Relaxed structures from a DFT study of interstitial Na at the Zn core of the 30° Shockley partial in ZnTe (F-43m)

They can include metastable forms and reference structures, such as a clean host or a free molecule. Learned potentials proposed many of the starting structures, and made any amorphous part.

The defect in the dipole's cell (NaTe288Zn288, charge -1), relaxed in r2SCAN:
577
Lattice="23.1802 -21.2111 1.0321 21.8721 21.2111 -1.1864 0 0 17.2967" pbc="T T T"
Te 11.876 10.113 -0.568
Zn 14.384 10.989 -0.452
Zn 29.39 11.075 -0.526
Te 29.391 13.697 -0.489
Te 16.929 6.582 -0.393
Te 24.455 6.615 -0.356
Zn 19.424 7.469 -0.355
Zn 26.933 7.519 -0.413
Te 19.412 10.122 -0.381
Te 26.91 10.155 -0.432
Zn 21.908 11.015 -0.376
Te 14.415 13.656 -0.438
Zn 16.926 14.533 -0.359
Zn 24.421 14.565 -0.38
Zn 24.522 3.973 -0.273
Te 21.923 13.663 -0.348
Te 24.461 17.207 -0.304
Zn 19.502 18.089 -0.255
Zn 22.223 0.433 -0.089
Zn 14.735 0.342 -0.004
Zn 19.896 -3.101 0.101
Zn 27.418 -3.127 0.137
Te 17.424 -3.989 0.168
Te 32.595 -3.902 0.264
Te 15.006 -7.522 0.356
Zn 32.569 -6.59 0.365
Zn 12.474 -3.081 0.355
Zn 10.018 -6.628 0.593
Te 10.002 -4.024 0.645
Zn 35.143 -3.046 0.69
Te 40.167 -4.023 0.757
Zn 5.091 -3.088 0.815
Te 42.824 -0.464 0.91
Te 5.182 -0.44 0.934
Zn 40.36 0.443 0.974
Zn 2.737 0.458 1.036
Te 35.244 -0.404 1.096
Te 40.541 3.089 1.202
Zn 5.517 3.974 1.282
Zn 35.645 4.079 1.391
Te 35.67 6.699 1.429
Zn 8.108 7.469 1.483
Te 10.689 2.972 1.565
Te 33.149 3.297 1.639
Zn 30.654 7.588 1.616
Te 30.649 10.208 1.619
Zn 13.171 3.898 1.717
Te 13.152 6.572 1.67
Te 28.199 6.63 1.735
Te 15.65 10.116 1.72
Zn 25.657 11.039 1.738
Zn 28.155 14.586 1.689
Zn 28.257 3.99 1.839
Te 20.701 6.603 1.815
Zn 15.652 7.452 1.754
Zn 23.189 7.493 1.805
Te 23.166 10.139 1.782
Zn 18.151 10.999 1.777
Te 18.175 13.654 1.803
Te 25.661 13.678 1.769
Zn 20.678 14.547 1.819
Te 18.286 3.068 1.873
Te 25.792 3.082 1.891
Zn 20.767 3.954 1.895
Te 20.73 17.196 1.897
Zn 23.236 18.105 1.871
Te 30.837 -0.451 1.957
Zn 11.17 0.299 1.981
Te 23.487 -0.459 2.088
Zn 18.497 0.426 2.09
Zn 25.949 0.442 2.065
Te 16.05 -0.475 2.165
Te 26.155 -18.103 2.291
Zn 21.172 -17.218 2.324
Te 21.168 -3.984 2.272
Te 28.716 -3.984 2.323
Zn 16.167 -3.109 2.336
Zn 23.65 -3.104 2.256
Zn 31.213 -3.078 2.346
Te 21.247 -14.572 2.399
Te 28.755 -14.575 2.406
Zn 23.754 -13.687 2.378
Te 23.773 -11.036 2.398
Zn 26.279 -10.163 2.416
Zn 18.779 -10.146 2.438
Te 18.749 -7.508 2.413
Te 26.264 -7.509 2.376
Zn 21.236 -6.628 2.362
Zn 28.769 -6.641 2.428
Zn 16.295 -13.656 2.495
Te 31.303 -11.065 2.503
Te 16.287 -11.027 2.521
Zn 13.756 -6.649 2.534
Te 13.716 -4.032 2.485
Zn 33.809 -10.181 2.607
Te 33.825 -7.499 2.552
Zn 11.282 -10.147 2.687
Te 11.267 -7.528 2.726
Zn 36.346 -6.659 2.75
Te 36.407 -3.998 2.831
Zn 33.114 0.772 2.771
Zn 8.808 -3.1 2.85
Zn 38.936 -3.124 2.929
Te 6.305 -3.997 2.951
Te 8.86 -0.475 3.085
Te 39.125 -0.471 3.122
Zn 44.074 0.45 3.087
Zn 6.44 0.481 3.089
Te 1.481 -0.451 3.182
Zn 36.658 0.423 3.263
Te 6.777 3.11 3.447
Zn 39.313 3.992 3.381
Te 36.827 3.087 3.506
Zn 9.366 3.92 3.639
Zn 34.422 7.58 3.612
Te 9.353 6.591 3.669
Te 31.914 6.765 3.768
Zn 11.873 7.442 3.813
Te 11.881 10.124 3.758
Zn 29.393 11.074 3.798
Te 29.39 13.698 3.836
Te 14.507 3.048 3.934
Zn 31.935 4.161 3.859
Te 16.933 6.592 3.934
Zn 26.939 7.518 3.902
Te 19.413 10.126 3.942
Te 26.912 10.155 3.889
Zn 14.389 10.993 3.874
Zn 21.909 11.018 3.946
Te 14.417 13.656 3.886
Zn 24.421 14.567 3.942
Te 29.53 3.09 3.974
Zn 16.994 3.937 4.016
Zn 24.526 3.971 4.045
Te 24.459 6.615 3.965
Zn 19.428 7.474 3.97
Te 21.922 13.665 3.974
Zn 16.927 14.534 3.968
Te 24.46 17.209 4.015
Te 22.052 3.077 4.07
Zn 19.504 18.089 4.073
Te 27.209 -0.454 4.24
Zn 22.233 0.435 4.239
Zn 29.68 0.426 4.194
Te 12.354 -0.5 4.31
Te 19.772 -0.458 4.264
Zn 14.787 0.421 4.315
Te 24.93 -3.982 4.433
Zn 19.905 -3.1 4.428
Te 22.403 -18.111 4.474
Zn 24.921 -17.216 4.46
Te 24.999 -14.563 4.536
Te 22.499 -7.507 4.528
Zn 24.995 -6.632 4.527
Te 17.436 -3.993 4.498
Zn 27.421 -3.097 4.456
Te 17.515 -14.575 4.638
Zn 20.012 -13.684 4.57
Zn 27.519 -13.692 4.571
Te 20.023 -11.038 4.594
Te 27.543 -11.03 4.583
Zn 22.521 -10.155 4.56
Te 30.069 -7.49 4.602
Zn 17.493 -6.627 4.579
Te 32.603 -3.869 4.563
Zn 12.456 -3.108 4.637
Zn 30.061 -10.167 4.658
Zn 15.039 -10.148 4.697
Te 15.014 -7.524 4.686
Zn 32.571 -6.555 4.679
Te 12.54 -11.008 4.832
Zn 10.022 -6.645 4.912
Te 10.003 -4.032 4.983
Zn 35.171 -3.101 5.003
Te 40.17 -4.023 5.087
Zn 5.091 -3.089 5.132
Zn 33.226 0.721 5.11
Te 42.837 -0.465 5.244
Te 5.188 -0.442 5.241
Zn 40.373 0.44 5.303
Zn 10.044 0.3 5.407
Zn 2.742 0.46 5.351
Te 35.528 -0.497 5.462
Te 40.548 3.09 5.521
Zn 5.532 3.97 5.621
Zn 35.655 4.08 5.683
Te 35.681 6.701 5.744
Te 10.585 2.965 5.807
Zn 8.117 7.451 5.84
Zn 30.654 7.603 5.941
Te 33.196 3.241 5.955
Zn 13.133 3.816 6.049
Te 13.126 6.52 5.994
Te 15.642 10.097 6.045
Te 30.648 10.221 5.951
Zn 28.145 14.58 6.015
Zn 28.257 3.998 6.105
Te 20.704 6.605 6.138
Te 28.198 6.641 6.058
Zn 15.627 7.427 6.08
Zn 23.191 7.494 6.124
Te 23.165 10.138 6.105
Zn 18.144 10.988 6.102
Zn 25.655 11.035 6.058
Te 18.174 13.646 6.127
Te 25.655 13.673 6.092
Zn 20.678 14.543 6.144
Te 18.293 3.07 6.2
Te 25.793 3.088 6.213
Zn 20.772 3.957 6.217
Te 20.735 17.194 6.223
Zn 23.242 18.104 6.196
Te 31.08 -0.379 6.338
Te 23.496 -0.454 6.418
Zn 18.501 0.426 6.406
Zn 25.96 0.445 6.382
Te 16.054 -0.467 6.48
Te 26.163 -18.103 6.614
Zn 21.176 -17.216 6.646
Te 21.175 -3.98 6.601
Te 28.747 -3.953 6.633
Zn 16.155 -3.106 6.646
Zn 23.657 -3.098 6.58
Zn 31.239 -3.014 6.643
Te 21.252 -14.569 6.721
Te 28.76 -14.579 6.737
Zn 23.757 -13.681 6.701
Te 23.778 -11.029 6.721
Zn 26.284 -10.15 6.736
Te 18.753 -7.505 6.74
Te 26.277 -7.494 6.697
Zn 21.24 -6.623 6.687
Zn 28.783 -6.615 6.739
Zn 16.303 -13.654 6.813
Te 31.305 -11.076 6.838
Te 16.293 -11.025 6.846
Zn 18.784 -10.143 6.763
Zn 13.754 -6.629 6.849
Te 13.702 -4.013 6.801
Zn 33.805 -10.178 6.929
Te 33.822 -7.497 6.868
Zn 11.281 -10.136 7.011
Te 11.268 -7.518 7.056
Zn 36.349 -6.684 7.083
Te 36.413 -4.027 7.169
Zn 8.767 -3.062 7.154
Te 6.286 -4.008 7.275
Zn 38.939 -3.135 7.262
Zn 6.477 0.393 7.41
Zn 44.09 0.45 7.416
Te 1.498 -0.451 7.506
Te 8.871 -0.509 7.544
Te 39.18 -0.481 7.487
Zn 36.756 0.486 7.571
Zn 39.354 4.006 7.704
Te 6.761 3.057 7.784
Te 36.863 3.122 7.819
Zn 34.427 7.576 7.917
Zn 9.352 3.788 7.984
Te 9.361 6.51 8.01
Zn 31.92 4.127 8.07
Te 31.923 6.74 8.083
Zn 11.86 7.428 8.13
Te 11.876 10.111 8.075
Zn 29.389 11.08 8.126
Zn 26.933 7.524 8.217
Te 26.909 10.16 8.213
Zn 14.387 10.977 8.2
Te 14.421 13.64 8.217
Te 29.39 13.701 8.162
Te 14.49 3.01 8.261
Te 29.507 3.127 8.287
Zn 16.966 3.925 8.33
Te 16.928 6.584 8.255
Te 24.454 6.62 8.289
Zn 19.423 7.47 8.29
Te 19.411 10.123 8.266
Zn 21.908 11.016 8.269
Te 21.922 13.663 8.3
Zn 16.931 14.522 8.293
Zn 24.421 14.565 8.266
Te 24.461 17.208 8.344
Zn 29.717 0.491 8.419
Te 22.05 3.079 8.393
Zn 24.521 3.978 8.357
Zn 19.511 18.084 8.401
Te 12.335 -0.552 8.504
Te 27.262 -0.444 8.549
Te 19.763 -0.456 8.589
Zn 14.73 0.343 8.642
Zn 22.225 0.437 8.558
Te 22.406 -18.111 8.798
Zn 24.923 -17.216 8.78
Zn 25.005 -6.624 8.848
Te 17.427 -3.985 8.817
Te 24.947 -3.972 8.755
Zn 19.899 -3.098 8.75
Zn 27.443 -3.093 8.764
Te 24.997 -14.562 8.859
Zn 20.024 -13.676 8.894
Zn 27.514 -13.687 8.891
Te 20.031 -11.032 8.918
Te 27.54 -11.026 8.905
Zn 22.528 -10.149 8.884
Te 22.508 -7.501 8.852
Te 30.062 -7.484 8.922
Zn 17.489 -6.621 8.902
Te 32.584 -3.894 8.882
Te 17.527 -14.564 8.961
Zn 30.055 -10.157 8.976
Zn 15.037 -10.143 9.016
Te 15.009 -7.517 9.005
Zn 32.571 -6.582 9.002
Zn 12.473 -3.08 9.003
Te 12.54 -11.013 9.153
Zn 10.017 -6.626 9.242
Te 10 -4.022 9.293
Zn 35.124 -3.147 9.309
Te 40.177 -4.033 9.415
Zn 5.091 -3.087 9.463
Te 42.863 -0.471 9.581
Te 5.182 -0.44 9.583
Te 35.393 -0.466 9.665
Zn 40.413 0.446 9.651
Zn 2.737 0.458 9.688
Te 40.563 3.093 9.853
Zn 5.516 3.973 9.93
Zn 35.704 4.088 9.997
Zn 33.189 0.738 10.137
Te 35.677 6.703 10.064
Zn 8.107 7.467 10.13
Te 10.688 2.972 10.213
Te 33.187 3.294 10.246
Zn 30.657 7.591 10.249
Te 13.151 6.572 10.318
Te 30.649 10.21 10.272
Zn 28.153 14.589 10.338
Zn 13.17 3.898 10.365
Zn 28.228 4.022 10.419
Te 28.193 6.654 10.38
Zn 15.652 7.449 10.405
Zn 23.186 7.497 10.447
Te 15.651 10.112 10.374
Te 23.165 10.141 10.429
Zn 18.153 10.994 10.427
Zn 25.655 11.041 10.383
Te 25.661 13.679 10.417
Te 18.282 3.069 10.519
Te 25.782 3.09 10.53
Zn 20.763 3.957 10.536
Te 20.699 6.605 10.462
Te 18.178 13.649 10.456
Zn 20.681 14.543 10.471
Zn 23.241 18.103 10.523
Zn 11.169 0.299 10.63
Te 20.735 17.192 10.553
Te 23.502 -0.453 10.728
Te 30.974 -0.437 10.679
Zn 18.489 0.427 10.733
Zn 25.966 0.449 10.674
Te 16.044 -0.474 10.811
Te 26.154 -18.103 10.94
Te 21.176 -3.98 10.919
Zn 23.66 -3.098 10.897
Zn 21.191 -17.213 10.976
Te 21.255 -14.567 11.048
Zn 23.761 -13.681 11.027
Te 23.779 -11.029 11.047
Te 26.275 -7.496 11.023
Zn 21.242 -6.623 11.008
Te 28.741 -3.963 10.963
Zn 16.165 -3.109 10.983
Zn 31.255 -3.111 10.999
Te 28.755 -14.576 11.054
Zn 16.307 -13.654 11.134
Te 31.302 -11.067 11.149
Zn 26.285 -10.153 11.063
Zn 18.784 -10.143 11.084
Te 18.753 -7.505 11.06
Zn 28.782 -6.63 11.069
Te 13.715 -4.032 11.133
Te 16.291 -11.025 11.167
Te 33.825 -7.508 11.192
Zn 13.756 -6.648 11.182
Zn 33.81 -10.19 11.251
Zn 11.281 -10.146 11.332
Te 11.267 -7.528 11.376
Zn 36.347 -6.679 11.4
Te 36.402 -4.01 11.477
Zn 8.807 -3.099 11.499
Te 6.305 -3.994 11.6
Zn 38.938 -3.139 11.577
Te 8.861 -0.475 11.735
Zn 6.441 0.482 11.738
Te 1.492 -0.453 11.841
Te 39.116 -0.477 11.781
Zn 36.683 0.479 11.835
Zn 44.089 0.45 11.758
Zn 39.355 4.004 12.027
Te 6.777 3.11 12.095
Te 36.851 3.109 12.141
Zn 34.433 7.571 12.248
Zn 9.367 3.92 12.287
Te 9.353 6.591 12.317
Zn 31.879 4.136 12.409
Te 31.922 6.737 12.402
Te 11.881 10.123 12.406
Zn 29.389 11.079 12.444
Zn 11.873 7.44 12.461
Zn 26.927 7.527 12.546
Te 26.908 10.162 12.538
Zn 14.388 10.993 12.526
Te 14.415 13.66 12.542
Te 29.389 13.701 12.485
Te 14.507 3.048 12.582
Te 29.476 3.141 12.604
Te 16.933 6.591 12.584
Te 24.451 6.621 12.611
Zn 19.428 7.473 12.62
Te 19.414 10.124 12.593
Zn 21.91 11.015 12.596
Te 21.925 13.662 12.626
Zn 16.928 14.53 12.618
Zn 24.423 14.565 12.592
Te 22.044 3.079 12.713
Zn 16.994 3.936 12.665
Zn 24.513 3.98 12.681
Te 24.464 17.207 12.667
Zn 19.503 18.088 12.724
Zn 29.628 0.525 12.761
Te 19.764 -0.46 12.904
Te 27.215 -0.456 12.867
Zn 22.22 0.437 12.866
Te 12.354 -0.5 12.959
Zn 14.786 0.421 12.963
Te 22.408 -18.111 13.131
Zn 24.926 -17.216 13.112
Te 17.434 -3.995 13.144
Te 24.939 -3.977 13.079
Zn 19.903 -3.102 13.072
Zn 27.435 -3.108 13.097
Te 24.999 -14.563 13.186
Zn 20.018 -13.679 13.218
Zn 27.519 -13.695 13.219
Te 20.025 -11.035 13.242
Te 27.54 -11.033 13.232
Zn 22.524 -10.152 13.208
Te 22.503 -7.504 13.176
Zn 17.492 -6.63 13.226
Zn 25 -6.63 13.174
Te 32.586 -3.924 13.224
Te 17.518 -14.568 13.285
Zn 15.037 -10.154 13.342
Zn 30.058 -10.179 13.306
Te 15.012 -7.529 13.333
Te 30.06 -7.501 13.251
Zn 32.57 -6.616 13.333
Zn 12.456 -3.108 13.285
Te 12.538 -11.019 13.478
Zn 10.021 -6.645 13.561
Te 10.003 -4.032 13.632
Zn 35.126 -3.15 13.632
Te 40.167 -4.024 13.739
Zn 5.094 -3.089 13.782
Te 42.816 -0.464 13.899
Te 5.194 -0.442 13.893
Te 35.366 -0.467 13.972
Zn 40.35 0.445 13.969
Zn 2.75 0.46 14.006
Zn 10.045 0.301 14.057
Zn 33.103 0.698 14.145
Te 40.544 3.09 14.18
Zn 5.534 3.969 14.271
Zn 35.686 4.058 14.331
Te 35.666 6.678 14.392
Te 10.585 2.966 14.456
Zn 8.117 7.449 14.489
Te 33.158 3.248 14.564
Te 13.126 6.52 14.644
Zn 30.647 7.596 14.572
Te 30.648 10.213 14.591
Zn 13.134 3.816 14.699
Te 28.188 6.651 14.706
Zn 15.627 7.428 14.73
Te 15.641 10.098 14.695
Zn 25.655 11.034 14.712
Te 25.656 13.671 14.743
Zn 28.145 14.581 14.665
Te 18.293 3.068 14.85
Zn 28.22 4.02 14.774
Te 20.704 6.602 14.788
Zn 23.19 7.493 14.777
Te 23.165 10.136 14.756
Zn 18.145 10.988 14.751
Te 18.174 13.646 14.777
Zn 20.678 14.542 14.793
Zn 23.243 18.104 14.845
Te 25.772 3.09 14.854
Zn 20.772 3.955 14.868
Te 20.735 17.193 14.872
Te 23.466 -0.461 15.046
Te 30.922 -0.465 14.952
Zn 25.915 0.452 14.992
Te 16.054 -0.468 15.127
Zn 18.502 0.424 15.052
Te 21.168 -3.986 15.246
Zn 23.65 -3.106 15.224
Te 26.166 -18.103 15.266
Zn 21.178 -17.216 15.301
Te 26.27 -7.501 15.347
Zn 21.235 -6.63 15.334
Te 28.729 -3.971 15.293
Zn 31.25 -3.153 15.345
Zn 16.154 -3.108 15.293
Te 21.247 -14.57 15.372
Te 28.761 -14.58 15.386
Zn 23.755 -13.684 15.35
Te 23.774 -11.032 15.37
Zn 18.777 -10.15 15.411
Zn 26.281 -10.158 15.386
Te 18.748 -7.512 15.387
Zn 28.777 -6.639 15.396
Te 13.701 -4.016 15.448
Zn 16.297 -13.666 15.464
Te 31.305 -11.078 15.487
Te 16.284 -11.036 15.494
Te 33.823 -7.506 15.526
Zn 13.753 -6.632 15.496
Zn 33.808 -10.187 15.582
Zn 11.281 -10.142 15.658
Te 11.267 -7.523 15.703
Zn 36.34 -6.658 15.73
Te 36.383 -3.986 15.817
Zn 8.768 -3.062 15.803
Te 6.288 -4.008 15.925
Zn 38.921 -3.131 15.903
Te 39.064 -0.469 16.105
Zn 6.483 0.393 16.062
Zn 44.084 0.448 16.063
Te 1.493 -0.452 16.154
Te 8.875 -0.509 16.195
Zn 36.614 0.466 16.289
Te 6.763 3.057 16.434
Zn 39.328 3.999 16.357
Te 36.821 3.111 16.489
Zn 9.354 3.789 16.634
Zn 34.433 7.567 16.581
Te 9.362 6.511 16.66
Te 31.915 6.749 16.716
Zn 31.88 4.157 16.813
Zn 11.861 7.429 16.78
Te 14.492 3.009 16.91
Te 29.478 3.108 16.929
Te 22.051 3.076 17.045
Zn 16.968 3.923 16.981
Zn 29.538 0.466 17.128
Na 32.76 0.902 17.094
Te 12.339 -0.553 17.153
Te 19.761 -0.459 17.236
Te 27.137 -0.481 17.172
Te 22.404 -18.113 17.45
Zn 24.922 -17.217 17.43
Te 24.923 -3.991 17.404
Te 24.995 -14.564 17.508
Zn 20.011 -13.684 17.543
Zn 27.513 -13.691 17.54
Zn 22.519 -10.159 17.533
Te 22.496 -7.512 17.5
Zn 24.992 -6.641 17.5
Te 17.511 -14.572 17.614
Te 20.021 -11.04 17.567
Te 27.538 -11.03 17.554
Zn 30.054 -10.162 17.626
Te 30.059 -7.491 17.577
Zn 17.487 -6.625 17.551
Zn 15.035 -10.148 17.666
Te 12.537 -11.021 17.8
